First-principles data

SnAuAg(1 1 0) slab (space group F4̄3m), 13.6 Å thick film by mBEEF (remark: doubtful: it includes the strain energy of another functional's geometry) => surface energy per unit area 0.69 J m⁻²
AlZn₄Pt₂Si, thin (112̄0)-oriented layer, ca. 10 Å thick, in the ordered crystal's own setting, outermost Pt sites occupied by Ni by HSE => density of states N(E) averaged over approximately E_F ± 0.2 eV 0.225 states/eV per atom
AlAu₂Hf(101̄0) slab (space group P6₃/mmc), 7.6 Å thick film by MACE-MPA-0 (machine-learned potential) => surface energy per unit area 1.58 J m⁻²
AuAgLa₃ (space group Cmcm) by DFT-LDA => density of states N(E) averaged over approximately E_F ± 0.4 eV 1.179 states/eV per atom
Mo₅VTi₂ (space group I4/mmm), neutral antisite titanium on the molybdenum sublattice (next to 8 Mo), 32 atoms/cell by r²SCAN => density of states N(E) averaged over approximately E_F ± 0.4 eV 1.104 states/eV per atom
ZnGaInO₄(112̄0) slab (space group R3m), 8.3 Å thick film by GGA-PBEsol => conduction band minimum below the vacuum level 4.75 eV
In₂ZnS₂Se₂ (space group P1), sulfur-site arsenic (site 2 of 2), substitution level 1/10 by SevenNet-0 (machine-learned potential) => substitutional energy 1.18 eV
TiIr2Ga (space group I4/mmm), (100) surface, 4.1 Å film by HSE => computed bandgap energy 0.00 eV
Pd₂ScY(1 1 0) slab (space group Fm3̄m), 7.1 Å thick film by r²SCAN => WF 3.45 eV
InCu₂SeS₂ (space group Cc) by HSE (remark: doubtful: it includes the strain energy of another functional's geometry) => E_form -0.44 eV per atom
Sn₂AuSr(0 0 1) slab (space group Cmcm), 9.3 Å thick film by BLYP => density of states N(E) averaged over approximately E_F ± 0.2 eV 0.495 states/eV per atom
Al₂Co₂Ge (space group P3̄m1), neutral antisite germanium on the aluminum sublattice, 30-atom cell, chemical potentials of the pure elements by AM05 (remark: doubtful: it includes the strain energy of another functional's geometry) => formation energy E_f 0.09 eV
Ga₈Co₄Y (space group I4/mmm), neutral hydrogen in an interstitial position, 26-atom cell, chemical potentials of the pure elements by PET-OMat-S (machine-learned potential) => formation energy E_f 0.17 eV
AlTe (space group C2/m), sheet, 1 layer by PET-OMat-S+D3(BJ) (machine-learned potential) => energy of cleavage 0.26 J m⁻²
MgCd3SeSTe2 (space group Cm) by DFT-LDA => average volume per atom 29.0 Å³ per atom
Ir₂YP₂(1 0 0) slab (space group P4/nmm), 8.2 Å thick film by r2SCAN+D3(BJ)-ATM => density of states N(E) averaged over approximately E_F ± 0.2 eV 0.381 states/eV per atom